rhombohedral CrAs2Se6 (space group R3), (0001)-plane biaxial strain: +0.8% / HSEsol / calculated energy gap 0.0 eV
cubic Cs2KTiF6 (space group Fm-3m), (111)-plane biaxial strain: -2.25% / DFT-LDA / calculated energy gap 0.0 eV
Na2ZnSnSe4 (space group I-42m), at 4 GPa / HSE06 hybrid DFT / calculated energy gap 2.4 eV
trigonal YFeI (space group P-3m1) / vdW-DF2 / calculated energy gap 0.0 eV
triclinic C17H10N5O8Te4 (space group P-1) / HSE06+D3(BJ) (remark: doubtful: the cell isn't fully relaxed) / calculated energy gap 1.3 eV
trigonal BaAgAlF6 (space group P312), P = 3 GPa / AM05 / calculated energy gap 3.2 eV
Al6Se5S (space group P3m1) / HSE06+D3 / calculated energy gap 2.1 eV
monoclinic SnO2 (space group C2/m) / GW (G0W0@r2SCAN) / calculated energy gap 3.2 eV; vs experiment: SnO2 (phase not stated): band gap 3.6 eV (macroscopic bulk)
rhombohedral In4AlP2As3 (space group R3m) / HSE06+D3(BJ) / calculated energy gap 0.9 eV
rhombohedral LaFAt2 (space group R3m) / DSH / calculated energy gap 3.7 eV
LiAgGa2Sn2Se8 (space group Imm2) / HSE06 hybrid DFT / calculated energy gap 0.9 eV
cubic MnSi (space group Pm-3m) / DFT-LDA / calculated energy gap 0.0 eV; vs experiment: MnSi (P213): band gap 0 eV (a metal, no gap)
tetragonal Y2Pd3ZnSi4 (space group P-4m2) / HISS / calculated energy gap 0.0 eV
KBr3 (space group R-3m) / TM / calculated energy gap 2.1 eV
monoclinic C2H3AgClN (space group P21/m), P = 3 GPa / HSE06+D3 / calculated energy gap 4.3 eV
rhombohedral Cu6Sn (space group R-3m), (10-10)-plane biaxial strain: +1.5% / HSE06 hybrid DFT / calculated energy gap 0.0 eV
CoCu (space group P-3m1) / HSE06 hybrid DFT / calculated energy gap 0.0 eV
monoclinic Sr2Ca2MgCdP4 (space group Cm), -1% axial strain in the [100] direction / HSE06 hybrid DFT / calculated energy gap 1.8 eV
hexagonal LuZnGe (space group P63/mmc) / HSE06 hybrid DFT (remark: doubtful: it relaxed to a cell whose proportions differ from the given one's by over 8%) / calculated energy gap 0.0 eV
LiNbO3-type ZnGeO3 (space group R3c), -2.4% biaxial strain in the (11-20) plane / DD-RSH-CAM / calculated energy gap 5.3 eV
Co3AgAl4 (space group P4/mmm) / HSE12s / calculated energy gap 0.0 eV
V2MoGe2Si4 (space group C2), at 6 GPa / WC / calculated energy gap 0.0 eV
triclinic SiO2 (space group P1) / GW (G0W0@HSE06) / calculated energy gap 9.6 eV; vs experiment: SiO2 (phase not stated): band gap 9.0 eV (indirect)
hexagonal ZrNi2In3 (space group P6/mmm) / SCAN / calculated energy gap 0.0 eV
tetragonal Ag5Al2 (space group I4/mmm) / DFT (PBEsol) / calculated energy gap 0.0 eV
monoclinic MgSn5Se6 (space group C2/m) / r2SCAN+rVV10 / calculated energy gap 0.3 eV
orthorhombic Ru3Pt (space group Imm2), +4.5% [100]/[010] shear strain / HSE06 hybrid DFT / calculated energy gap 0.0 eV
tetragonal Ti5Nb4Al (space group P4/mmm), with the lattice vectors of Ti5W4Al / HSE12 / calculated energy gap 0.0 eV
Sc3Ga2N5 (space group I-4m2), -2.4% biaxial strain in the (001) plane / SCAN+rVV10 / calculated energy gap 2.2 eV
orthorhombic La2NiLiGe4 (space group Amm2), with the lattice vectors of La2NiCuGe4 / mBEEF / calculated energy gap 0.0 eV
triclinic Cs2CaSnO4 (space group P-1), P2/m ordering / DFT (PBEsol) / calculated energy gap 2.0 eV
trigonal Bi2SiN2O2 (space group P-3m1), with the lattice vectors of Bi2CN2O2 / GW (G0W0@r2SCAN) / calculated energy gap 1.2 eV